{"formula": "O vacancy in low-density a-InGaZnO₄ (density 4.75 g/cm³)", "case": "168-atom model no. 6, EF = E_CBM, chemical potential from ½O₂", "xc": "HISS", "remark": "a learned potential made the glass; not checked against measurements", "ΔEf of the most stable configuration among the sites, q = +2 [eV]": 3.72, "ΔEf of the most stable configuration among the sites, q = 0 [eV]": 2.78}
{"formula": "wurtzite Al₀.₆₇Sc₀.₃₃N with Ca on 2.08% of the cation sites and O on 2.08% of the anion sites", "case": "cell and ions relaxed to zero stress, single Al₃₁Sc₁₆CaN₄₇O SQS cell", "xc": "DFT (LDA)", "stiffened longitudinal acoustic velocity along c [km s⁻¹]": 8.45}
{"formula": "niobium (Nb)", "sg": "Im3̄m, no. 229", "case": "free-standing [100] NW (diameter 0.79 nm), 9 atoms per unit cell, T = 300 K, transport along the wire axis", "xc": "DFT-r2SCAN", "remark": "not checked against measurements; magnetic here, unlike the bulk, perhaps spuriously; functionals differ widely on its moments; another spin state competes; the k-mesh may miscount a channel", "ballistic conductance Gb [G₀]": 8.23, "ballistic conductance per unit cross-sectional area [×10¹⁵ S/m²]": 1.29, "ratio of ballistic conductance per cross-sectional area to that of the bulk": 0.674, "ratio of electrical conductivity to that of the bulk for a common constant relaxation time": 0.643, "percentage of ballistic conductance carried by majority-spin electrons [%]": 39}
{"formula": "reactant complex (RC) of the silylation RhCl(CO)₂(g) + SiH₄(g) → Rh(SiH₃)(CO)₂(g) + HCl(g)", "case": "multiplicity = 1", "xc": "ωB97X-D3(BJ)", "interatomic distance R(Rh-Cl) for the bond cleaved during the reaction [Å]": 2.30, "Rh–Cl Mayer BO (bond cleaved in the reaction)": 0.78, "interatomic distance R(H-Si) for the bond cleaved during the reaction [Å]": 1.78, "H–Si Mayer BO (bond cleaved in the reaction)": 0.38, "distance between the Rh and Si atoms that become bonded in the reaction [Å]": 2.38, "Mayer bond order of the new Rh–Si bond made by the reaction": 0.71}
{"formula": "aqueous equilibrium [NbO(OH)4(H2O)]⁻ ⇌ [NbO2(OH)3]²⁻ + H2O + H⁺", "xc": "r²SCAN-D4/SMD//B3LYP-D4 with 12 explicit outer waters", "remark": "the same calculation in ωB97M-V/SMD missed its lab check; the method's mean absolute error on like measurements is 2.6 log units", "acid ionization constant (pK_a) at 25 °C": 9.0}
{"formula": "a-HfO₂ (6.7 OH/nm²)", "case": "O atom (bonded to H and O, and to Hf of the surface; donating an H bond to O) of intact adsorbed H2O2, surface concentration Γ = 0.84 nm⁻²", "xc": "HSE06 ΔSCF on r²SCAN+rVV10 geometries", "remark": "its lab check passed, but had no case like this; one small patch, and a learned potential made the glass; less sure, as electrons probably drifted into a level that the hole pulls down", "EB(O 1s) (adsorbate-free surface E_vac = 0, calibrated to one experimental line) [eV]": 538.33, "O 1s CLS relative to the substrate component [eV]": 3.98}
{"formula": "gas-phase ion-pair formation e⁻ + nHexNH2 → CH3CH2CH2CH2CH2CHNH2⁺ + H⁻ + e⁻", "case": "parent molecule: hexylamine", "xc": "r²SCAN-D4//ωB97X-D3(BJ)", "remark": "not checked against measurements", "thermochemical threshold Eth(0 K) [eV]": 8.57}
{"formula": "zinc-blende SiGe", "sg": "F-43m", "case": "P on Ge's site next to a vacancy of Si, an ordered alloy, charge -2, spin 1/2, about Cs symmetry, nucleus: Si with 4 Ge at 2.40 to 2.41 Å, 6.22 Å from the atom with the most spin, mean of 2 alike", "xc": "DD-PBE0 on HSE06 geometries", "remark": "the isotropic part lacks core polarization", "²⁹Si isotropic hf coupling (Axx + Ayy + Azz)/3 [MHz]": -8.24, "anisotropic ²⁹Si hyperfine constant b (A∥ = a + 2b) [MHz]": -0.96}
{"formula": "a shorted capacitor of wurtzite GaN (0001) between Ti-ended TiN(111) electrodes", "case": "8 cation planes thick, rock-salt TiN strained to fit the film, abrupt single-domain model", "xc": "r²SCAN+rVV10", "remark": "not checked against measurements; the electrode is strained by up to 6.6%; carriers spilled into the film in r2SCAN+rVV10, so barriers and fields reflect a pinned band edge, not the interface", "polarisation along the film normal at mid-thickness as a proportion of its bulk value [%]": 101}
{"formula": "incoming Cl atom adsorbed on Rh(211) with 3.7 Cl per nm² already on the surface", "case": "supercell area of 1.07 nm²", "xc": "rev-vdW-DF2", "sum of net atomic Bader charges over the adsorbate [e]": -0.38, "change in work function due to adsorption [eV]": 0.00, "highest harmonic vibrational frequency of the adsorbate [cm^-1]": 261}
{"formula": "wurtzite GaN with Mg on 16.7% of the cation sites and Ti on 16.7% of the cation sites", "case": "(0001) film at -2% biaxial strain, one quasi-random Ga32Mg8Ti8N48 cell", "xc": "DFT-PBEsol", "remark": "not checked against measurements", "a lattice parameter [Å]": 3.168, "c [Å]": 5.262}
{"formula": "surface decomposition of RuF₅* to RuF₄* + F* on the Al termination of RuAl(100)", "xc": "RPBE//rev-vdW-DF2", "remark": "it probably has a faster way to split", "barrier height from the adsorbed reactant to the transition state [eV]": 0.56, "ETS − E(gas-phase reactant) [eV]": -7.21}